First-principles data

Formula; Symmetry; Case; Theory; Remark; Principal HFCC A(⁷⁵As), smallest in magnitude [MHz]; ⁷⁵As principal hyperfine coupling constant of intermediate magnitude [MHz]; Arsenic-75 hyperfine tensor eigenvalue with the largest absolute value [MHz]
zinc-blende GaAs; F-43m; Ga on As's site next to Ga on As's site, charge +1, spin 1/2, about Cs symmetry, nucleus: As with 4 Ga at 2.44 to 2.47 Å, 4.18 Å from the atom with the most spin, mean of 2 alike; HSE06; "the ground state is unsure; the isotropic part lacks core polarization; in a test radical the isotropic part was over 25% off the all-electron value"; 3.07; 5.07; 60.7